First-principles data

InGa$_3$NAs$_3$ (space group Pm, no. 6) was studied in DFT-PBEsol, where its bulk elastic modulus equals 77 GPa. Within DFT-PBEsol, PdPtSn$_4$ (space group P4/mmm, no. 123) is found to have a bulk elastic modulus of 98 GPa. Within HSE06+D3(BJ), MoVS$_2$Se$_2$ (space group P3m1, no. 156) is found to have a bulk elastic modulus of 67 GPa. Within SevenNet-l3i5 (machine-learned potential), Ca2Pd3As (space group R-3m) is found to have a bulk elastic modulus of 93 GPa.